ordered Ba₀.₇₅Sr₀.₂₅Si₂ (space group R32), +1.6% biaxial strain in the (11-20) plane by DFT (PBEsol) -> average volume per atom 24.7 Å³ per atom
Mo₄SSeTe₆, 2D form, +1.5% biaxial strain in its plane by r2SCAN meta-GGA (remark: doubtful) -> vacuum work function 4.93 eV
Sb₂S₂Te (space group I4/mmm) by RPBE (remark: doubtful) -> D(E) averaged from about 0.2 eV below to about 0.2 eV above EF 0.138 states/eV per atom
Cs₄ZnPAs (space group R3m) by DFT (PBEsol) -> enthalpy of formation -0.41 eV per atom
In₂AlN₃ (space group R3) by r2SCAN meta-GGA -> me* 0.14 m0
beta-Ga₂O₃, +1% biaxial strain in the (001) plane by MACE-MPA-0 (machine-learned potential) -> total energy per atom referenced to zero strain 2.109 meV/atom, average in-plane normal stress (+ tensile, − compressive) 3.061 GPa
ordered MnGa₀.₆Al₀.₄ (space group C2/m) by r2SCAN meta-GGA -> magnetization M 1.37 μB per atom
tetragonal PbTiO₃ (space group P4mm), +1.5% uniaxial strain along [110] by GLLB-SC (remark: doubtful) -> me* 1.26 m0
In6TeSSe4 (space group Cm), -2.4% biaxial strain in the (001) plane by PBE+D3(BJ) -> average volume per atom 26.5 Å³ per atom
RuCoSi4 (space group R-3m), at 1.5 GPa by r2SCAN meta-GGA -> theoretical electronic band gap 0.00 eV
Ti4CN (space group I-4m2) by DFT (PBEsol) -> enthalpy of formation -1.05 eV per atom
WNb (space group Pm3̄m) by rev-vdW-DF2 (remark: without LO-TO splitting) -> highest-frequency Γ mode without LO–TO splitting 233 cm⁻¹
LiCuMn₄S₈ (space group F4̄3m) by SevenNet-l3i5 (machine-learned potential) -> enthalpy of formation -0.65 eV per atom
AuCr₂MnO₄ (space group C2/m) by MACE-MPA-0 (machine-learned potential) (remark: without LO-TO splitting) -> highest-frequency Γ mode without LO–TO splitting 536 cm⁻¹
Co₃NiSi₄ (space group R3) by revTPSS (remark: doubtful: it includes the strain energy of another functional's geometry) -> enthalpy of formation -0.70 eV per atom
FePtPdNi (space group R3m), +2% biaxial strain in the (10-10) plane, other dimensions held by DFT (PBEsol) -> theoretical electronic band gap 0.00 eV
Nb₂Ti₃N₅ (space group I4/mmm), +2% uniaxial strain along [100] by DFT-LDA -> average volume per atom 9.8 Å³ per atom
CSi₃ (space group P4̄m2) by PET-OMAD-S (machine-learned potential) -> average volume per atom 14.6 Å³ per atom
Zr₂CN (space group P3̄m1) by MACE-MPA-0 (machine-learned potential) -> enthalpy of formation -1.34 eV per atom
LiAgNiTe₂ (space group C2/m) by r2SCAN meta-GGA -> D(E) averaged from about 0.2 eV below to about 0.2 eV above EF 0.534 states/eV per atom
Sn2GeSiO8 (space group I-4) by DFT (PBEsol) -> theoretical electronic band gap 1.59 eV
PtS₂, 2D form by r2SCAN meta-GGA -> ionization energy 6.66 eV
TiH₂ (space group I4/mmm), on the lattice of ZrH2 by DFT-LDA -> D(E) averaged from about 0.2 eV below to about 0.2 eV above EF 0.416 states/eV per atom, Fermi velocity averaged over the Fermi surface 2.389 10⁵ m/s
Mo₃Ni₂P (space group Fd3̄m) by DFT (PBE) -> average volume per atom 13.1 Å³ per atom
Pb₂TiSnO₆ (space group R3m), on the lattice of Pb2ZrSnO6 by DFT (PBE) (remark: doubtful) -> harmonic mean of the directional hole effective masses 1.797 m0
AuPb₂Sn₂ (space group Ccc2) by DFT (PBEsol) -> D(E) averaged from about 0.2 eV below to about 0.2 eV above EF 0.494 states/eV per atom
ErLa15Ni13 (space group Amm2) by DFT (PBE) -> lattice parameter a 10.62 Å, cell parameter along the b axis 16.11 Å, c 7.807 Å
BaSrTi₂O₆ (space group P4mm) by CHGNet 0.3.0 (machine-learned potential) -> average volume per atom 12.9 Å³ per atom
K3InCl6 (space group Fm-3m), at 4.5 GPa by LAK (remark: doubtful) -> harmonic mean of the directional hole effective masses 1.716 m0
RuSi2 (space group Fm-3m), on the lattice of CoSi2 by DFT (PBEsol) -> D(E) averaged from about 0.2 eV below to about 0.2 eV above EF 0.576 states/eV per atom, Fermi velocity averaged over the Fermi surface 6.660 10⁵ m/s
ScVAs₂I₂ (space group Cm) by PBE+D3(BJ) -> magnetization M 0.33 μB per atom
MgSiP₂ (space group Pna2₁) by DFT (PBEsol) -> static εr 11.3